We ran r2SCAN-D4/SMD//B3LYP-D4 on the oxidation of the Si-Si bond in the silicon cluster model SiH2(OH)-SiH(SiH3)2 by H2O2 in aqueous solution (stepwise oxidative pathway, 1 M etchant, 3 added explicit waters) (remark: this method missed its lab check; in ωB97M-V/SMD it lies below a neighboring minimum, so is no barrier from that side) and found that its relative Gibbs energy of TS1 (Si-O bond forming and H transfer, 25 °C, separated reactants taken as zero) is 52.7 kJ/mol.